{"formula": "BaPd3Cu2", "sg": "P6/mmm, hexagonal", "xc": "DFT (r2SCAN)", "interband ε2 (0.5 eV)": 12, "interband ε2 (0.75 eV)": 7.7, "interband ε2 (1 eV)": 18, "interband ε2 (1.25 eV)": 26, "interband ε2 (1.5 eV)": 26, "interband ε2 (2 eV)": 21}
{"formula": "Sm2Ru3Ge5", "sg": "Ibam, orthorhombic", "case": "99Ru Mössbauer spectrum", "xc": "DFT (r2SCAN)", "mean isomer shift against Ru metal [mm/s]": -0.45}
{"formula": "Sc5MgAs6", "sg": "C2/m", "xc": "DFT (r2SCAN)", "mean Bader charge (Sc) [e]": 1.68, "mean Bader charge (Mg) [e]": 1.66, "mean Bader charge (As) [e]": -1.68}
{"formula": "Y4Ni3RuSi4", "sg": "P-4m2, tetragonal", "xc": "DFT (r2SCAN)", "states at the Fermi level [per eV per atom]": 0.66}